First-principles data

formula, system, theory, remark, ΔG‡ component at 25 °C from the electronic energy in vacuum [kJ mol⁻¹], implicit solvation contribution to the free energy barrier at 25 °C [kJ mol⁻¹], ΔZPE‡ at 25 °C [kJ mol⁻¹], "ΔH‡_thermal (25 °C, excl. ZPE) [kJ mol⁻¹]", entropy term (-TΔS) of the free energy barrier at 25 °C [kJ mol⁻¹]
Si-O bond breaking by HCl(aq) in SiO2 modeled as a SiF3-OSiH3 cluster, "3 further explicit waters, etchant at 1 mol/L, its parts already together, associative path", ωB97M-V/SMD//B3LYP-D4, this method missed its lab check, 89.1, -73.7, 6.3, 0.3, 53.0
OH⁻-induced Ge–Ge cleavage of Ge(GeH3)(OH)2-GeH3 in water (cluster model for Ge), "3 further explicit waters, etchant at 1 mol/L, associative path", ωB97M-V/SMD//B3LYP-D4, this method missed its lab check; ωB97M-V's barriers for Ge and SiGe are far above those from measured etch rates, -84.1, 97.7, 1.7, -4.0, 63.3